Computed values

Formula & Space group & Case & Theory & Remark & Result & lab value \\
\hline
SrVO2(SeO3)F & Pbca & Ni on V's site & DD-RSH-CAM & - & ε(2+/+) − E_v 1.34 eV; E_c − ε(2+/+) 5.01 eV; ε(+/0) − E_v 2.19 eV; E_c − ε(+/0) 4.16 eV; ε(0/2−) − E_v 4.23 eV; E_c − ε(0/2−) 2.11 eV & - \\
Li2HPO3·H2O & P21/c & N_O defect, position 4e, fractional coordinates 0.26, 0.14, 0.25, with the crystal's decomposition phases as atomic reservoirs & r²SCAN+rVV10 with HSE06 band edges & - & defect formation energy at the valence band maximum (q = +1) -2.44 eV; defect formation energy at the valence band maximum (q = -1) 6.06 eV & - \\
CuHg2InS4 & Pmn21 & V_Cu⁰ defect, Cu-rich limit & DFT (r2SCAN) & - & formation energy E_f 1.12 eV & - \\
Sr2GeO4 & Pna21 & interstitial Sr, in the growth that favours it most & r²SCAN with HSE06 band edges & further charges may be stable & defect formation energy E^f for a mid-gap Fermi level 2.16 eV & - \\
Sc2TeO6 (scandium tellurate) & P42/mnm & Te_i defect & r²SCAN with HSE06 band edges & further charges may be stable & ε(6+/4+) − E_v 0.64 eV; E_c − ε(6+/4+) 3.70 eV; ε(4+/2+) − E_v 2.03 eV; E_c − ε(4+/2+) 2.31 eV & - \\
Li2CeMnCl8 & P2/m & - & r²SCAN+U+rVV10 & - & magnetization M 0.42 Bohr magnetons per atom & - \\
AgGaTeS & I212121 & V_Te defect & DD-RSH-CAM & further charges may be stable & ε(2+/0) − E_v 0.57 eV; E_c − ε(2+/0) 1.31 eV; ε(0/2−) − E_v 1.31 eV; E_c − ε(0/2−) 0.57 eV & - \\
ZnSnP2 (zinc tin phosphide) & P-4m2 & (001) facet, top layer half a layer of Zn, then P, from the bulk band edges & DFT (r2SCAN) & - & electron affinity 3.97 eV & ZnSnP2 (chalcopyrite, I-42d): electron affinity 4.25 eV \\
Cd3BeS4 & P-43m & Ni_Cd defect, growth conditions giving the lowest defect formation energy & r²SCAN with HSE06 band edges & - & defect formation energy at the valence band maximum (q = +1) -0.04 eV; defect formation energy at the valence band maximum (q = 0) 0.44 eV; defect formation energy at the valence band maximum (q = -1) 2.76 eV & - \\
Y2Fe2Si2C & C2/m & (20-1) surface, ending in Si over Fe & DFT (r2SCAN) & - & specific surface energy 1.88 J/m² & - \\
CdSe1−xOx (x = 0.068) & P63mc & disordered solid solution & r²SCAN+rVV10 & - & avg. NN spacing (Cd–Se) 2.64 angstrom; avg. NN spacing (Cd–O) 2.24 angstrom & - \\
BaTi4O9 (barium tetratitanate) & Pmmn & Cl_O defect, crystallographic site 4e, x/a = 0.25, y/b = 0.6, z/c = 0.94 & hybrid DFT (HSE06) & further charges may be stable & emission linewidth at 300 K for hole capture by the 0 charge state 0.67 eV & - \\